DFT results

CdCl$_{3}$FKRb in Imm2, orthorhombic was studied in r²SCAN, where its mean K–neighbor distance (9 nearest neighbors) equals 3.366 Å.